r²SCAN+D3(BJ)-ATM run on AuSiAs [P1, No. 1], neutral As vacancy, 36-atom cell, from the pure elements finished: ΔE_f = 2.91 eV
rev-vdW-DF2 run on Hf3TaSe8 [P2/m, No. 10] finished: DOS near E_F (about ±0.4 eV) = 0.281 states/eV per atom